[PBEsol] cubic Y2O3 (Ia-3), P migration by the interstitial mechanism, path: the lowest for long-range travel, charge -1 (remark: a rival form or path lies close; not checked against measurements): ΔP_min, lowest principal value of the transition-state elastic dipole tensor less the orientational average of the ground-state one (P > 0 for expansion) = -4.0 eV, intermediate principal component of the activation elastic dipole, saddle point minus orientation-averaged ground state (positive if it expands the crystal) = 1.4 eV, ΔP_max, largest principal elastic dipole of the transition state after subtracting the orientation-averaged ground-state dipole (positive for dilatation of the crystal) = 13.0 eV
[LDA on PBEsol geometries] Ir (No. 225), randomly distributed In_Ir substitutional defects, 2.9 per 100 lattice sites: Fermi-level DOS per atom = 0.89 states/(eV atom)
[HSE06 on r2SCAN geometries] AlP (F-43m) with 6.25% of the Al atoms replaced by Zn (1.5×10²¹ cm⁻³), periodic array of neutral dopants, at the undoped r2SCAN lattice, no spin-orbit coupling (remark: not checked against measurements): dopant-induced energy shift of the lowest-lying state split from the valence-band edge = -0.595 eV, spectral weight w of the lowest-lying state split from the VB edge = 7 %, doping-induced shift of the second-lowest sublevel of the split valence band edge = 0.194 eV, spectral weight of the second-lowest sublevel of the split valence band edge = 91 %
[B2GP-PLYP-D3(BJ)//ωB97X-D3(BJ)] gaseous Co(CO)(NO)(NMe3), name: carbonyl(nitrosyl)(trimethylamine)cobalt (remark: not checked against measurements): vertical ionization energy = 6.71 eV, adiabatic ionisation energy = 6.21 eV, AEA = 0.83 eV, vertical electron detachment energy of the anion = 1.34 eV